Calculated properties

RbAgSe2 (P4/mbm), (211) surface; r2SCAN+rVV10; surface energy: 0.35 J/m²
Mn-Al compound Mn2Al3 (#139); r2SCAN; formation energy: -0.26 eV per atom; vs lab value: Mn2Al3 (phase not stated): formation enthalpy = -15.3 kcal/mol, or -0.133 eV/atom (298 K)
HoRu3B2 (P6/mmm); r2SCAN; density: 10.45 g/cm³; energy above competing phases: -7 meV/atom; states at Fermi level: 0.59 per eV per atom
vanadium(V) oxide (V2O5) (#12), temperature: 300; Boltzmann equation in PET-MAD, on a structure that the potential relaxed and DFT didn't; share of the lattice thermal conductivity that is tunnelling between modes at 300 K by the Boltzmann equation in a learned potential: 7.54 %; share of the heat-carrying phonons' scattering that is by four-phonon collisions at 300 K by the Boltzmann equation in a learned potential: 16.5 %; free path beyond which half of the heat is carried at 300 K by the Boltzmann equation in a learned potential: 12.8 nm; lattice thermal conductivity along a at 300 K by the Boltzmann equation in a learned potential: 4.39 W/(m K); lattice thermal conductivity along b at 300 K by the Boltzmann equation in a learned potential: 7.48 W/(m K); lattice thermal conductivity along c at 300 K by the Boltzmann equation in a learned potential: 1.96 W/(m K); vs lab value: V2O5 (Pmmn): thermal conductivity = 4.4 W/(m K) (298 K)
La5AsS4 (#139); r2SCAN+rVV10; magnetic moment: 0.00 μB per atom
Ti5WO13 (titanium tungsten oxide) (#2); HSE06; calculated least direct gap: 3.79 eV; calculated band gap with spin-orbit coupling: 3.79 eV; density: 5.25 g/cm³; energy above competing phases: 53 meV/atom
ordered Co2Sn3Te1.5S1.5 (#146); r2SCAN; lattice thermal conductivity along a at 300 K by the Boltzmann equation in r2SCAN: 2.29 W/(m K); lattice thermal conductivity along b at 300 K by the Boltzmann equation in r2SCAN: 2.29 W/(m K); lattice thermal conductivity along c at 300 K by the Boltzmann equation in r2SCAN: 2.87 W/(m K); free path beyond which half of the heat is carried at 300 K by the Boltzmann equation in r2SCAN: 108.9 nm; mean lattice thermal conductivity with one isotope of each element at 300 K by the Boltzmann equation in r2SCAN: 2.51 W/(m K); share of the heat-carrying phonons' scattering that is by four-phonon collisions at 300 K by the Boltzmann equation in r2SCAN: 9.9 %
NaZnSnBi (P212121); r2SCAN; magnetic moment: 0.00 μB per atom
K3Tc4O12 (potassium technetium oxide) (#123); r2SCAN+rVV10; volume: 11.9 Å³ per atom
Ni2BeSi (Fm-3m); linear response in r2SCAN; electron-phonon coupling λ in r2SCAN: 0.41
Mg-Ni-Zn compound MgNiZn (#63); r2SCAN, Reuss's bound at 300 K; Reuss bulk modulus at 300 K by r2SCAN: 88.3 GPa
BaCa4Ge2N6 (#12); r2SCAN; shear modulus: 38 GPa; Young's modulus: 99 GPa
Zr2CO (#141); r2SCAN; formation energy: -1.93 eV per atom
Sc2Ga3O6H(OH) (#10); HSE06; volume: 14.1 Å³ per atom
MgSb2 (magnesium antimonide) (#14); r2SCAN+rVV10; shear modulus: 13 GPa; Young's modulus: 34 GPa
PbSe4 (lead selenide) (#1); HSE06; calculated band gap: 1.57 eV
K3CuO2F2 (Cmcm); r2SCAN+rVV10; magnetic moment: 0.00 μB per atom
iron metagermanate (FeGeO3) (#51); r2SCAN+U; density: 4.85 g/cm³; energy above competing phases: 86 meV/atom
chrysoberyl (beryllium aluminate); DD-r2SCANH; excess of the least direct gap over the band gap by DD-r2SCANH: 0.00 eV
TlLaSe2 (thallium lanthanum selenide) (#166); r2SCAN+rVV10; density: 6.55 g/cm³; energy above competing phases: -7 meV/atom; cohesive energy: 4.63 eV/atom
strontium pyroniobate (Sr2Nb2O7) (#36); r2SCAN; electronic permittivity by r2SCAN: 4.36
CuBe2AlTe4 (I-4); r2SCAN; density: 5.16 g/cm³; cohesive energy: 3.45 eV/atom
Ta-Os-Ir-Zn compound Ta2Os3IrZn2 (#115); r2SCAN; magnetic moment: 0.00 μB per atom
Nd2ScInO6 (neodymium scandium indium oxide) (#157); HSE06 (remark: 4f levels left out); calculated band gap: 4.19 eV